Computed values

Within DFT-r2SCAN, HfB2 (#191) (AlB2-type, uniaxial tension along [0001], other stress components relaxed) is found to have a length of the most stretched Hf–B bond at 27.5% tensile strain of 2.833 Å, a length of the most stretched Hf–B bond at 30% tensile strain of 2.865 Å, a length of the most stretched Hf–B bond at 32.5% tensile strain of 2.898 Å, a length of the most stretched Hf–B bond at 35% tensile strain of 2.932 Å, a length of the most stretched Hf–B bond at 37.5% tensile strain of 2.966 Å and a length of the most stretched Hf–B bond at 40% tensile strain of 3.000 Å.